Cu3P2O8 (R3), As substituting for P (site 1 of 2), 1 in 4 | HSE06 (remark: not the ground state) | theoretical gap between the highest occupied and lowest unoccupied levels 3.353 eV | net spin magnetization integrated over the cell 6 μ_B | max. atomic spin moment ms 0.779 μ_B